Task: estimate the PBE+D3(BJ) result for As(Ga)^{0} (site 1 of 3) in Ga5AlAs6 (R3) (relative to the pure elements, supercell of 24 atoms) (remark: doubtful: it includes the strain energy of another functional's geometry).
Answer: energy of formation 1.95 eV

Q: What does SevenNet-l3i5 (machine-learned potential) give for Sn(Ge)^{0} (site 5 of 5) in SnGe7 (Amm2) (Sn-rich case, periodic cell with 32 atoms)?
A: The energy of formation is 0.07 eV.

Task: estimate the DFT (LDA) result for Ir(Ru)^{0} in RuIr (P-6m2) (Ru-rich case, periodic cell with 36 atoms).
Answer: energy of formation 0.14 eV

Q: What does DFT-PBE give for a neutral K vacancy (15-fold site) in K5Te3 (I4/m) (32-atom cell, K-rich)?
A: The energy of formation is 2.34 eV.

Q: What does PET-OMat-S (machine-learned potential) give for Si(Mn)^{0} (next to 8 Mn) in Mn3Si (Fm-3m) (Mn-rich case, periodic cell with 32 atoms)?
A: The energy of formation is 1.20 eV.

Task: estimate the PET-OMat-S (machine-learned potential) result for a neutral C vacancy (next to 3 Nb and 3 Ta) in TaNbC (P2/m) (24-atom cell, from the pure elements).
Answer: energy of formation 2.70 eV

Q: What does MACE-MPA-0 (machine-learned potential) give for V(Al)^{0} in ScGa2AlO6 (R3) (relative to the pure elements, supercell of 40 atoms)?
A: The energy of formation is 11.04 eV.

Task: estimate the DFT-PBE result for a neutral Cu interstitial in Mg3ZnO4 (Pmm2) (under +0.75% of biaxial strain in the (010) plane ({0001} on the underlying hexagonal axes), 32-atom cell, from the pure elements) (remark: doubtful: it includes the strain energy of another functional's geometry).
Answer: energy of formation 4.78 eV

Task: estimate the DFT-PBEsol result for As(B)^{0} in zinc-blende BAs (B-rich case, periodic cell with 54 atoms) (remark: doubtful).
Answer: energy of formation 3.72 eV

Q: What does PBE+D3(BJ) give for a neutral Mo-on-W antisite (next to 4 S and 2 Se) in W2Mo2S5Se3 (Pm) (24-atom cell, from the pure elements)?
A: The energy of formation is -0.22 eV.

Task: estimate the DFT-PBEsol result for a neutral H interstitial in monoclinic ZrO2 (P21/c) (24-atom cell, Zr-rich) (remark: doubtful: it includes the strain energy of another functional's geometry).
Answer: energy of formation 1.74 eV

Task: estimate the DFT-r2SCAN result for V(Te)^{0} (next to 3 Cr) in MoCrTe4 (P-6m2) (relative to the pure elements, supercell of 24 atoms) (remark: doubtful: it includes the strain energy of another functional's geometry).
Answer: energy of formation 0.17 eV